Simulation summary

binary-encounter-Bethe (BEB) theory on G0W0 levels//ωB97X-D3(BJ) run on gaseous TaCl4(NHMe), name: tetrachloro(methylamido)tantalum (remark: not checked against measurements) finished: maximum total EI cross section = 23.6 Å², electron energy at the ionization cross section maximum = 70 eV
binary-encounter-Bethe (BEB) theory on Hartree-Fock orbitals with an ωB97M-V threshold run on gaseous ZnCl(NSi2H6), name: chloro(disilylamido)zinc (remark: this method missed its lab check) finished: maximum total EI cross section = 15.1 Å²
binary-encounter-Bethe (BEB) theory on G0W0 levels//ωB97X-D3(BJ) run on gaseous Pt(CO)3, name: tricarbonylplatinum (remark: not checked against measurements) finished: maximum total EI cross section = 15.5 Å², electron energy at the ionization cross section maximum = 86 eV
binary-encounter-Bethe (BEB) theory on G0W0 levels//ωB97X-D3(BJ) run on gaseous WF6, name: tungsten hexafluoride (remark: not checked against measurements) finished: maximum total EI cross section = 10.6 Å², electron energy at the ionization cross section maximum = 120 eV
binary-encounter-Bethe (BEB) theory on G0W0 levels//ωB97X-D3(BJ) run on gaseous Rh(C5Me5), name: (pentamethylcyclopentadienyl)rhodium (remark: not checked against measurements) finished: maximum total EI cross section = 37.1 Å², electron energy at the ionization cross section maximum = 69 eV
binary-encounter-Bethe (BEB) theory on Hartree-Fock orbitals with an ωB97M-V threshold run on gaseous InCl(AsH3), name: (arsine)chloroindium (remark: this method missed its lab check) finished: maximum total EI cross section = 12.8 Å²
binary-encounter-Bethe (BEB) theory on G0W0 levels//ωB97X-D3(BJ) run on gaseous InF(NH2), name: amidofluoroindium (remark: this method missed its lab check) finished: maximum total EI cross section = 8.39 Å²
binary-encounter-Bethe (BEB) theory on G0W0 levels//ωB97X-D3(BJ) run on gaseous PbS2, name: lead disulfide (remark: this method missed its lab check; too low, as an outer core shell is left out) finished: maximum total EI cross section = 12.5 Å²
binary-encounter-Bethe (BEB) theory on G0W0 levels//ωB97X-D3(BJ) run on gaseous TaMe, name: methyltantalum (remark: not checked against measurements) finished: maximum total EI cross section = 11.1 Å², electron energy at the ionization cross section maximum = 54 eV
binary-encounter-Bethe (BEB) theory on G0W0 levels//ωB97X-D3(BJ) run on gaseous GaF3(py), name: trifluoro(pyridine)gallium (remark: this method missed its lab check) finished: maximum total EI cross section = 18.1 Å²
binary-encounter-Bethe (BEB) theory on G0W0 levels//ωB97X-D3(BJ) run on gaseous PtBr2(CO), name: dibromo(carbonyl)platinum (remark: not checked against measurements) finished: maximum total EI cross section = 17.4 Å², electron energy at the ionization cross section maximum = 70 eV
binary-encounter-Bethe (BEB) theory on G0W0 levels//ωB97X-D3(BJ) run on gaseous AuS, name: gold monosulfide (remark: not checked against measurements) finished: maximum total EI cross section = 10.7 Å², electron energy at the ionization cross section maximum = 66 eV
binary-encounter-Bethe (BEB) theory on G0W0 levels//ωB97X-D3(BJ) run on gaseous Zr(O)H, name: hydridooxozirconium (remark: not checked against measurements) finished: maximum total EI cross section = 7.87 Å², electron energy at the ionization cross section maximum = 67 eV
binary-encounter-Bethe (BEB) theory on G0W0 levels//ωB97X-D3(BJ) run on gaseous SeCl, name: selenium monochloride (remark: this method missed its lab check) finished: maximum total EI cross section = 7.84 Å²
binary-encounter-Bethe (BEB) theory on G0W0 levels//ωB97X-D3(BJ) run on gaseous NI3, name: nitrogen triiodide (remark: this method missed its lab check) finished: maximum total EI cross section = 18.4 Å²
binary-encounter-Bethe (BEB) theory on Hartree-Fock orbitals with an ωB97M-V threshold run on gaseous CHClI, name: chloroiodomethyl radical (remark: this method missed its lab check) finished: maximum total EI cross section = 10.4 Å²
binary-encounter-Bethe (BEB) theory on G0W0 levels//ωB97X-D3(BJ) run on gaseous IrO, name: iridium monoxide (remark: not checked against measurements; a ground state's spin is unsure) finished: maximum total EI cross section = 8.83 Å², electron energy at the ionization cross section maximum = 74 eV
binary-encounter-Bethe (BEB) theory on Hartree-Fock orbitals with an ωB97M-V threshold run on gaseous SeH(vinyl), name: hydrido(vinyl)selenium (remark: this method missed its lab check) finished: maximum total EI cross section = 9.33 Å²
binary-encounter-Bethe (BEB) theory on Hartree-Fock orbitals with an ωB97M-V threshold run on gaseous Ga(NH2)3, name: triamidogallium (remark: this method missed its lab check) finished: maximum total EI cross section = 10.4 Å²
binary-encounter-Bethe (BEB) theory on Hartree-Fock orbitals with an ωB97M-V threshold run on gaseous As(NH2)(NHtBu)2, name: aminobis(tert-butylamino)arsine (remark: this method missed its lab check) finished: maximum total EI cross section = 31.4 Å²
binary-encounter-Bethe (BEB) theory on G0W0 levels//ωB97X-D3(BJ) run on gaseous WCp2H2, name: bis(cyclopentadienyl)dihydridotungsten (remark: not checked against measurements) finished: maximum total EI cross section = 32.8 Å², electron energy at the ionization cross section maximum = 67 eV
binary-encounter-Bethe (BEB) theory on G0W0 levels//ωB97X-D3(BJ) run on gaseous Rh(CO)3, name: tricarbonylrhodium (remark: not checked against measurements) finished: maximum total EI cross section = 15.5 Å², electron energy at the ionization cross section maximum = 86 eV
binary-encounter-Bethe (BEB) theory on Hartree-Fock orbitals with an ωB97M-V threshold run on gaseous SiF3(Me-amd), name: (N,N'-dimethylacetamidinato)trifluorosilane (remark: this method missed its lab check) finished: maximum total EI cross section = 17.4 Å²
binary-encounter-Bethe (BEB) theory on G0W0 levels//ωB97X-D3(BJ) run on gaseous Ru(PhEt)(chd), name: (1,3-cyclohexadiene)(ethylbenzene)ruthenium (remark: not checked against measurements) finished: maximum total EI cross section = 45.2 Å², electron energy at the ionization cross section maximum = 70 eV